At the r2SCAN+SOC level, Mg2Zr3In3 in C222 (remark: doubtful: it includes the strain energy of another functional's geometry) shows a mixing enthalpy with respect to I4/mmm MgZr3 and I4/mmm MgIn3 of -130.8 meV/atom.